Calculated properties

We ran HISS on interstitial N atom in the vicinity of the SiO$_{2}$/Si$_{3}$N$_{4}$ interface (on the amorphous SiO$_{2}$ side of interface 2 at 1.1 Å, 1 N + 1 Si neighbours in the +1 state and 3 Si in the -3 state) (remark: one site in one model; a metastable level in HSE06; the same calculation in HSE06 missed its lab check) and found that its transition level above valence band of amorphous Si3N4 (0/-1) is 0.95 eV.